Calculated properties

RuAl (CsCl prototype), Σ3 (111)[1-10] symmetric tilt GB, B interstitial, 1 solute atom per 0.62 nm²
functional: RPBE
remark: not checked against measurements
segregation energy from an interstitial site in bulk RuAl (negative if bound) (most stable site): -0.11 eV

interstitial B at the coincidence interface of RuAl(110) with N-terminated TiN(111), most stable interstitial site, one solute atom per 1.64 nm², matched at 13:21 surface cells, rotated by 11.3°, TiN strained by 1.7% and -1.2%
functional: DFT-r2SCAN
remark: not checked against measurements; an idealized interface, with no sites tried inside the TiN
segregation energy from an interstitial site in bulk RuAl (negative if bound): -0.81 eV